Simulation summary

| Formula | Symmetry | Case | Functional | Remark | Result | experimental value |
|---|---|---|---|---|---|---|
| rock-salt TiN | Fm-3m | - | GGA-PBEsol | - | density of states within about 0.2 eV of the Fermi level 0.400 states/eV per atom; mean Fermi velocity 7.391 10⁵ m/s | - |
| Sr2ZnN2 | I4/mmm, no. 139 | -1% equibiaxial strain in (100) | DFT-LDA | - | theoretical smallest direct gap 0.726 eV | - |
| SrOs4Sb12 | Im-3, no. 204 | - | GGA-PBE | - | density 9.098 g/cm³; mean distance to the nearest neighbour 2.714 Å; lattice constant a 9.447 Å; mean distance from the Sr site to its 12 nearest neighbours 3.554 Å | a = 9.331 Å (filled skutterudite) |
| Ti2NbW3Al10 | P4mm, no. 99 | - | MS2 | doubtful: it includes the strain energy of another functional's geometry | formation energy -0.21 eV/atom | - |